{"compound": "monoclinic Lu2MoO6", "space_group": "#15", "method": "DFT-r2SCAN", "formation energy [eV/atom]": -3.16}
{"compound": "calcium-ferrite-type CaCo2O4", "method": "DFT-r2SCAN", "formation energy [eV/atom]": -1.91}
{"compound": "cubic Ag3In2V3O12", "space_group": "#230", "method": "r2SCAN+U", "formation energy [eV/atom]": -1.79}
{"compound": "Sn(BF4)2", "space_group": "I4/m", "method": "HSE06+D3", "formation energy [eV/atom]": -2.82}
{"compound": "orthorhombic AuPo2Te3", "space_group": "#63", "method": "DFT (LDA)", "formation energy [eV/atom]": 0.00}
{"compound": "tetragonal SrTcO3", "method": "DFT-r2SCAN", "formation energy [eV/atom]": -2.43}
{"compound": "rhombohedral TlBa2NbO6", "space_group": "#166", "method": "DFT-HSE06", "formation energy [eV/atom]": -2.31}
{"compound": "BaMn2VO4(AsO4)", "space_group": "I-42d", "method": "r2SCAN+U", "formation energy [eV/atom]": -2.35}
{"compound": "K2C8Br", "space_group": "R-3m", "method": "DFT-r2SCAN", "formation energy [eV/atom]": -0.40}
{"compound": "tetragonal beryllium hydride", "space_group": "#115", "method": "DFT-r2SCAN", "formation energy [eV/atom]": 0.00, "observed": "BeH2 (phase not stated): formation enthalpy -0.0665 eV/atom (298.15 K)"}
{"compound": "tetragonal HoCuAsO", "space_group": "#129", "method": "DFT-r2SCAN", "formation energy [eV/atom]": -1.94}
{"compound": "rhombohedral ZrSnO3", "space_group": "#148", "method": "r2SCANh", "formation energy [eV/atom]": -2.68}
{"compound": "rhombohedral niobium nitride", "space_group": "#166", "method": "DFT-PBEsol", "formation energy [eV/atom]": -1.23, "observed": "NbN (hexagonal): formation enthalpy -56.8 kcal/mol"}
{"compound": "tetragonal ScHf7Os8", "space_group": "#139", "method": "DFT-r2SCAN", "formation energy [eV/atom]": -0.76}
{"compound": "tetragonal Li4ReO5", "space_group": "#87", "method": "DFT-r2SCAN", "formation energy [eV/atom]": -2.08}
{"compound": "orthorhombic Ba2Ni3N2", "space_group": "#64", "method": "DFT-r2SCAN", "formation energy [eV/atom]": -0.49}
{"compound": "monoclinic TeS4O14", "space_group": "#14", "method": "r2SCAN+rVV10", "formation energy [eV/atom]": -1.21}
{"compound": "monoclinic silver niobate", "space_group": "#12", "method": "DFT-r2SCAN", "formation energy [eV/atom]": -2.10}
{"compound": "monoclinic Be2AlSi3O5N3", "space_group": "#6", "method": "DFT-r2SCAN", "formation energy [eV/atom]": -2.34}
{"compound": "cubic Be4WO7", "space_group": "#216", "method": "DFT-r2SCAN", "formation energy [eV/atom]": -2.72}
{"compound": "tetragonal Sr3Ag8TiNb3O13", "space_group": "#129", "method": "r2SCAN+rVV10", "formation energy [eV/atom]": -2.24}
{"compound": "orthorhombic Ba2BiAlTe5", "space_group": "#62", "method": "DFT-r2SCAN", "formation energy [eV/atom]": -1.20}
{"compound": "hexagonal Pa3O8", "space_group": "#189", "method": "DFT-r2SCAN", "formation energy [eV/atom]": -3.56}
{"compound": "cubic LiMgSn", "space_group": "#216", "method": "r2SCAN+rVV10", "formation energy [eV/atom]": -0.20}